Calculated properties

compound  functional  remark  reaction energy with each species adsorbed separately [eV]
the reaction C2H5* + O* → CH3CH* + OH* on Ru(0001)  r²SCAN+rVV10//rev-vdW-DF2  not checked against measurements  0.31